DFT results

Task: estimate the r2SCAN result for ordered HfTa0.5Nb2.5 (space group I4/mmm, no. 139).
Answer: Hf 5d contribution to N(E_F) in states per eV per Hf atom 1.22, Ta 5d contribution to N(E_F) in states per eV per Ta atom 1.00 and Nb 4d contribution to N(E_F) in states per eV per Nb atom 1.26

Q: What does r2SCAN give for MnPd3Ag2 (space group Cmmm, no. 65)?
A: The Mn 3d contribution to N(E_F) in states per eV per Mn atom is 0.088, the Pd 4d contribution to N(E_F) in states per eV per Pd atom is 0.12 and the Ag 4d contribution to N(E_F) in states per eV per Ag atom is 0.040.

Task: estimate the r2SCAN result for ScHfAs2 (space group R-3m, no. 166).
Answer: Sc 3d contribution to N(E_F) in states per eV per Sc atom 0.49, Hf 5d contribution to N(E_F) in states per eV per Hf atom 0.77, As 4s contribution to N(E_F) in states per eV per As atom 0.007 and As 4p contribution to N(E_F) in states per eV per As atom 0.10

Task: estimate the r2SCAN result for CaPd5Si3 (space group Pnma, no. 62).
Answer: Ca 3d contribution to N(E_F) in states per eV per Ca atom 0.39, Pd 4d contribution to N(E_F) in states per eV per Pd atom 0.22 and Si 3p contribution to N(E_F) in states per eV per Si atom 0.42

Q: What does r2SCAN give for Ca3ScPt4 (space group P4/mmm)?
A: The Ca 3d contribution to N(E_F) in states per eV per Ca atom is 0.20, the Sc 3d contribution to N(E_F) in states per eV per Sc atom is 0.64 and the Pt 5d contribution to N(E_F) in states per eV per Pt atom is 0.18.

Q: What does r2SCAN give for Ca3MgPt3 (space group Cmcm, no. 63)?
A: The Ca 3d contribution to N(E_F) in states per eV per Ca atom is 0.26 and the Pt 5d contribution to N(E_F) in states per eV per Pt atom is 0.16.

Task: estimate the r2SCAN result for Sr3Pt2In3 (space group C2/m, no. 12).
Answer: Sr 4d contribution to N(E_F) in states per eV per Sr atom 0.31, Pt 5d contribution to N(E_F) in states per eV per Pt atom 0.17, In 5s contribution to N(E_F) in states per eV per In atom 0.048 and In 5p contribution to N(E_F) in states per eV per In atom 0.56

Task: estimate the r2SCAN result for Hf6RuZn (space group I4/mmm, no. 139).
Answer: Hf 5d contribution to N(E_F) in states per eV per Hf atom 0.68, Ru 4d contribution to N(E_F) in states per eV per Ru atom 0.36 and Zn 3d contribution to N(E_F) in states per eV per Zn atom 0.008

Task: estimate the r2SCAN result for Ca2CuN (space group Cmcm, no. 63).
Answer: Ca 3d contribution to N(E_F) in states per eV per Ca atom 0.075, Cu 3d contribution to N(E_F) in states per eV per Cu atom 0.027 and N 2p contribution to N(E_F) in states per eV per N atom 0.059

Task: estimate the r2SCAN result for Y2ScCu6 (space group P6/mmm, no. 191).
Answer: Y 4d contribution to N(E_F) in states per eV per Y atom 0.93, Sc 3d contribution to N(E_F) in states per eV per Sc atom 1.02 and Cu 3d contribution to N(E_F) in states per eV per Cu atom 0.078

Task: estimate the r2SCAN result for La6SbO12 (space group R-3, no. 148).
Answer: La 5d contribution to N(E_F) in states per eV per La atom 0.038, La 4f contribution to N(E_F) in states per eV per La atom 0.085, Sb 5s contribution to N(E_F) in states per eV per Sb atom 0.00, Sb 5p contribution to N(E_F) in states per eV per Sb atom 0.002 and O 2p contribution to N(E_F) in states per eV per O atom 0.81

Q: What does r2SCAN give for ScMg2Pd3 (space group Cmmm, no. 65)?
A: The Sc 3d contribution to N(E_F) in states per eV per Sc atom is 0.62 and the Pd 4d contribution to N(E_F) in states per eV per Pd atom is 0.19.

Q: What does r2SCAN give for PdAu14Sb (space group Amm2)?
A: The Pd 4d contribution to N(E_F) in states per eV per Pd atom is 0.37, the Au 5d contribution to N(E_F) in states per eV per Au atom is 0.097, the Sb 5s contribution to N(E_F) in states per eV per Sb atom is 0.087 and the Sb 5p contribution to N(E_F) in states per eV per Sb atom is 0.64.

Task: estimate the r2SCAN+rVV10 result for La4IrAsSe2 (space group P2/m, no. 10).
Answer: La 5d contribution to N(E_F) in states per eV per La atom 1.13, La 4f contribution to N(E_F) in states per eV per La atom 0.096, Ir 5d contribution to N(E_F) in states per eV per Ir atom 0.22, As 4s contribution to N(E_F) in states per eV per As atom 0.002, As 4p contribution to N(E_F) in states per eV per As atom 0.12 and Se 4p contribution to N(E_F) in states per eV per Se atom 0.074

Q: What does r2SCAN give for Ti8O2N3 (space group C2/m, no. 12)?
A: The Ti 3d contribution to N(E_F) in states per eV per Ti atom is 0.84, the O 2p contribution to N(E_F) in states per eV per O atom is 0.082 and the N 2p contribution to N(E_F) in states per eV per N atom is 0.075.

Q: What does r2SCAN give for Ti4InC2S (space group P-6m2)?
A: The Ti 3d contribution to N(E_F) in states per eV per Ti atom is 0.45, the In 5s contribution to N(E_F) in states per eV per In atom is 0.028, the In 5p contribution to N(E_F) in states per eV per In atom is 0.11, the C 2p contribution to N(E_F) in states per eV per C atom is 0.019 and the S 3p contribution to N(E_F) in states per eV per S atom is 0.022.

Q: What does r2SCAN give for Pd2RhSb (space group F-43m, no. 216)?
A: The Pd 4d contribution to N(E_F) in states per eV per Pd atom is 0.32, the Rh 4d contribution to N(E_F) in states per eV per Rh atom is 0.99, the Sb 5s contribution to N(E_F) in states per eV per Sb atom is 0.047 and the Sb 5p contribution to N(E_F) in states per eV per Sb atom is 0.41.

Q: What does r2SCAN give for MgPt5Si (space group P4/mmm, no. 123)?
A: The Pt 5d contribution to N(E_F) in states per eV per Pt atom is 0.61 and the Si 3p contribution to N(E_F) in states per eV per Si atom is 0.31.

Task: estimate the r2SCAN result for Y6CSe2S3 (space group C2/m).
Answer: Y 4d contribution to N(E_F) in states per eV per Y atom 0.39, C 2p contribution to N(E_F) in states per eV per C atom 0.068, Se 4p contribution to N(E_F) in states per eV per Se atom 0.046 and S 3p contribution to N(E_F) in states per eV per S atom 0.045

Q: What does r2SCAN give for MgCu6Zn5 (space group Cmmm, no. 65)?
A: The Cu 3d contribution to N(E_F) in states per eV per Cu atom is 0.063 and the Zn 3d contribution to N(E_F) in states per eV per Zn atom is 0.006.

Task: estimate the r2SCAN result for Ca2Rh2GaSn3 (space group Cm, no. 8).
Answer: Ca 3d contribution to N(E_F) in states per eV per Ca atom 0.28, Rh 4d contribution to N(E_F) in states per eV per Rh atom 0.43, Ga 4s contribution to N(E_F) in states per eV per Ga atom 0.052, Ga 4p contribution to N(E_F) in states per eV per Ga atom 0.33, Sn 5s contribution to N(E_F) in states per eV per Sn atom 0.047 and Sn 5p contribution to N(E_F) in states per eV per Sn atom 0.33

Q: What does r2SCAN give for Ca3Au4In7 (space group C2/m, no. 12)?
A: The Ca 3d contribution to N(E_F) in states per eV per Ca atom is 0.37, the Au 5d contribution to N(E_F) in states per eV per Au atom is 0.068, the In 5s contribution to N(E_F) in states per eV per In atom is 0.064 and the In 5p contribution to N(E_F) in states per eV per In atom is 0.37.

Task: estimate the r2SCAN result for Zr5Co2Au2 (space group Cmce, no. 64).
Answer: Zr 4d contribution to N(E_F) in states per eV per Zr atom 0.99, Co 3d contribution to N(E_F) in states per eV per Co atom 0.61 and Au 5d contribution to N(E_F) in states per eV per Au atom 0.093

Q: What does r2SCAN+rVV10 give for Ag2TaF8 (space group C2/m, no. 12)?
A: The Ag 4d contribution to N(E_F) in states per eV per Ag atom is 0.41, the Ta 5d contribution to N(E_F) in states per eV per Ta atom is 0.004 and the F 2p contribution to N(E_F) in states per eV per F atom is 0.044.

Task: estimate the r2SCAN result for BaTa2As2 (space group I4/mmm, no. 139).
Answer: Ba 5d contribution to N(E_F) in states per eV per Ba atom 0.15, Ta 5d contribution to N(E_F) in states per eV per Ta atom 0.73, As 4s contribution to N(E_F) in states per eV per As atom 0.016 and As 4p contribution to N(E_F) in states per eV per As atom 0.18

Task: estimate the r2SCAN+rVV10 result for Y5GaTe5 (space group C2/m, no. 12).
Answer: Y 4d contribution to N(E_F) in states per eV per Y atom 0.14, Ga 4s contribution to N(E_F) in states per eV per Ga atom 0.00, Ga 4p contribution to N(E_F) in states per eV per Ga atom 0.29, Te 5s contribution to N(E_F) in states per eV per Te atom 0.001 and Te 5p contribution to N(E_F) in states per eV per Te atom 0.036

Q: What does r2SCAN give for Sr4IrZn3 (space group Pmm2, no. 25)?
A: The Sr 4d contribution to N(E_F) in states per eV per Sr atom is 0.67, the Ir 5d contribution to N(E_F) in states per eV per Ir atom is 0.36 and the Zn 3d contribution to N(E_F) in states per eV per Zn atom is 0.008.

Task: estimate the r2SCAN result for Ca2MgPd4Sn3 (space group P-4m2, no. 115).
Answer: Ca 3d contribution to N(E_F) in states per eV per Ca atom 0.43, Pd 4d contribution to N(E_F) in states per eV per Pd atom 0.26, Sn 5s contribution to N(E_F) in states per eV per Sn atom 0.046 and Sn 5p contribution to N(E_F) in states per eV per Sn atom 0.71

Task: estimate the r2SCAN result for MgGaAl (space group Pnma, no. 62).
Answer: Ga 4s contribution to N(E_F) in states per eV per Ga atom 0.062, Ga 4p contribution to N(E_F) in states per eV per Ga atom 0.36 and Al 3p contribution to N(E_F) in states per eV per Al atom 0.20

Task: estimate the r2SCAN+U+rVV10 result for NaMo2O2Cl6 (space group C2/m, no. 12).
Answer: Mo 4d contribution to N(E_F) in states per eV per Mo atom 0.68, O 2p contribution to N(E_F) in states per eV per O atom 0.11 and Cl 3p contribution to N(E_F) in states per eV per Cl atom 0.14

Q: What does r2SCAN give for Y2Fe2RhIr2B4 (space group Fmmm, no. 69)?
A: The Y 4d contribution to N(E_F) in states per eV per Y atom is 0.63, the Fe 3d contribution to N(E_F) in states per eV per Fe atom is 0.43, the Rh 4d contribution to N(E_F) in states per eV per Rh atom is 0.45, the Ir 5d contribution to N(E_F) in states per eV per Ir atom is 0.24 and the B 2p contribution to N(E_F) in states per eV per B atom is 0.17.

Task: estimate the r2SCAN result for MgAu7 (space group Fm-3m).
Answer: Au 5d contribution to N(E_F) in states per eV per Au atom 0.10